DFT results

formula; system; theory; remark; result
5-atom Re cluster on CH3-terminated Si(111), with one CH3 per top-layer Si atom; most stable configuration found, no reaction with the surface; DFT (PBEsol); the same calculation in r2SCAN+rVV10 missed its lab check; "excess energy per atom relative to the bulk metal 4.29 eV; mean adsorption energy per atom relative to free atoms (positive = exothermic) 4.50 eV"
a 2-atom Nb cluster on bare rutile TiO2(110); lowest form found, unreacted with the surface; DFT (PBEsol); "the same calculation in r2SCAN+rVV10 missed its lab check; rests on an intact structure that is metastable against reacting with the surface; its magnetic state differs between methods; depends on the slab's thickness"; excess energy per atom relative to the bulk metal 1.75 eV